{"compound": "wurtzite aluminium nitride", "system": "Sn_Al center, 1 out of 24", "method": "vdW-DF-cx", "net spin moment of the cell [μB]": 0.926, "largest spin moment on one atom [μB]": 0.215}
{"compound": "tetragonal ordered AlSb0.5As0.5", "space_group": "P-4m2, #115", "system": "Te_As center, 1 out of 8", "method": "MS2", "remark": "doubtful", "net spin moment of the cell [μB]": 0.003, "largest spin moment on one atom [μB]": 0.000}
{"compound": "GaBSb2", "space_group": "P-4m2", "system": "neutral Sb-on-Ga antisite, 64-atom cell", "method": "r2SCAN+D3(BJ)", "remark": "doubtful", "net spin moment of the cell [μB]": 0.214, "largest spin moment on one atom [μB]": 0.011}
{"compound": "orthorhombic silicon(IV) oxide (SiO2)", "space_group": "Fddd, #70", "system": "Sb_Si center, 1 out of 12", "method": "GGA-PBEsol", "net spin moment of the cell [μB]": 1, "largest spin moment on one atom [μB]": 0.191}
{"compound": "hexagonal CaFCl", "space_group": "P63/mmc, #194", "system": "Sc_Ca center, 1 out of 8", "method": "GGA-PBE", "net spin moment of the cell [μB]": 1, "largest spin moment on one atom [μB]": 0.509}
{"compound": "WMoS3Se", "space_group": "P3m1", "system": "Cl substituting for S (site 2 of 3), 16.7% Cl", "method": "PBE+D3(BJ)", "remark": "doubtful", "net spin moment of the cell [μB]": 0.113, "largest spin moment on one atom [μB]": 0.077}
{"compound": "monoclinic Zn6S5Te", "space_group": "Cm, #8", "system": "In_Zn center (site 5 of 6), 1 out of 12", "method": "LDA", "remark": "doubtful", "net spin moment of the cell [μB]": 0.002, "largest spin moment on one atom [μB]": 0.000}
{"compound": "trigonal InGa3Te2S2", "space_group": "P3m1, #156", "system": "As_Te center (site 2 of 2), 1 out of 8", "method": "r2SCAN+rVV10", "remark": "doubtful", "net spin moment of the cell [μB]": 0.333, "largest spin moment on one atom [μB]": 0.028}
{"compound": "trigonal InGa3TeSe3", "space_group": "P3m1, #156", "system": "Sb_Se center (site 3 of 3), 1 out of 12", "method": "PBE+D3", "remark": "doubtful", "net spin moment of the cell [μB]": 0.000, "largest spin moment on one atom [μB]": 0.000}
{"compound": "BiSb3Se6", "system": "neutral Se vacancy (site 4 of 6) in a sheet, 20-atom cell", "method": "GGA-PBE", "net spin moment of the cell [μB]": 0.000, "largest spin moment on one atom [μB]": 0.000}
{"compound": "wurtzite gallium mononitride", "space_group": "P63mc, #186", "system": "C_N center, 1 out of 18", "method": "PBE+D3(BJ)", "remark": "doubtful: the moment doesn't fit the electron count, so bands are partly filled on this k-mesh", "net spin moment of the cell [μB]": 0.777, "largest spin moment on one atom [μB]": 0.146}
{"compound": "monoclinic MoSSe", "space_group": "Cm, #8", "system": "neutral V_Mo center (site 2 of 3), simulation box of 27 atoms", "method": "PBE+D3(BJ)", "remark": "doubtful: the moment doesn't fit the electron count, so bands are partly filled on this k-mesh", "net spin moment of the cell [μB]": 1.409, "largest spin moment on one atom [μB]": 0.128}
{"compound": "MgSiO3", "space_group": "R3c", "system": "neutral Si vacancy, 40-atom cell", "method": "GGA-PBEsol", "net spin moment of the cell [μB]": 4, "largest spin moment on one atom [μB]": 0.372}
{"compound": "rhombohedral InAlPAs", "space_group": "R3m, #160", "system": "neutral As_i center, (0001) biaxial strain ε = -1.5% (indexed on the ordered crystal's axes), 28 atoms per cell", "method": "PBE+D3(BJ)", "remark": "doubtful: the moment doesn't fit the electron count, so bands are partly filled on this k-mesh", "net spin moment of the cell [μB]": 0.756, "largest spin moment on one atom [μB]": 0.104}
{"compound": "triclinic MgP2Mo2O10", "space_group": "P1, #1", "system": "neutral V_Mo center (site 2 of 2), simulation box of 30 atoms", "method": "GGA-PBE", "net spin moment of the cell [μB]": 2}
{"compound": "tetragonal Cs2LiInCl4", "space_group": "P4mm, #99", "system": "Se_Cl center (next to 1 Li), 1 out of 16", "method": "GGA-PBEsol", "net spin moment of the cell [μB]": 1, "largest spin moment on one atom [μB]": 0.341}
{"compound": "tetragonal ordered Sn0.1Si0.9", "space_group": "I-4m2, #119", "system": "Ga_Sn center, 1 out of 5", "method": "GGA-PBEsol", "remark": "doubtful", "net spin moment of the cell [μB]": 0.276, "largest spin moment on one atom [μB]": 0.011}
{"compound": "triclinic Na7Al3O8", "space_group": "P-1, #2", "system": "neutral V_Al center (site 3 of 3), simulation box of 36 atoms", "method": "r2SCAN+rVV10", "net spin moment of the cell [μB]": 3, "largest spin moment on one atom [μB]": 0.834}
{"compound": "hexagonal LuNbSe4", "space_group": "P-6m2, #187", "system": "Ti_Nb center, -1% (0001) epitaxial strain, dopant fraction 1/4", "method": "GGA-PBE", "remark": "doubtful", "net spin moment of the cell [μB]": 0.002}
{"compound": "Cs2Se", "space_group": "Pnma", "system": "neutral Cs vacancy (4-fold site), 24-atom cell", "method": "r2SCAN+D3(BJ)", "net spin moment of the cell [μB]": 0.910, "largest spin moment on one atom [μB]": 0.075}
{"compound": "cristobalite-type BPO4", "space_group": "I-4", "system": "Si substituting for P, 1 in 5", "method": "optB88-vdW", "net spin moment of the cell [μB]": 1, "largest spin moment on one atom [μB]": 0.201}
{"compound": "hexagonal rubidium fluoride (RbF)", "space_group": "P63/mmc, #194", "system": "neutral V_Rb center, simulation box of 32 atoms", "method": "GGA-PBE", "remark": "doubtful: the moment doesn't fit the electron count, so bands are partly filled on this k-mesh", "net spin moment of the cell [μB]": 0.553, "largest spin moment on one atom [μB]": 0.098}
{"compound": "orthorhombic ordered Sn0.5Si0.5O2", "space_group": "Cmmm, #65", "system": "N_O center (4-fold site), 1 out of 16", "method": "GGA-PBEsol", "net spin moment of the cell [μB]": 0.999}
{"compound": "full-Heusler NbFe2Al", "space_group": "Fm-3m", "system": "neutral Nb vacancy, 32-atom cell", "method": "optB86b-vdW", "remark": "doubtful: the moment doesn't fit the electron count, so bands are partly filled on this k-mesh", "net spin moment of the cell [μB]": 4.327, "largest spin moment on one atom [μB]": 0.657}